First-principles data

orthorhombic SrLaCu4Si4 (space group Cmmm, No. 65) was studied in LDA (remark: doubtful), where its energy of mixing ΔE_mix (reference states: SrCu2Si2 and LaCu2Si2, both in space group I4/mmm) equals 1.281 meV atom⁻¹.